First-principles data

formula  system  functional  remark  quadrupole coupling C_Q of ⁶⁷Zn [MHz]
a-InGaZnO4  Zn atom (bonded to 4 O at 1.92 to 2.04 Å), defect-free, quenched sample 3  HSE06 on r2SCAN geometries  such values missed their lab check; a learned potential made the glass  18.0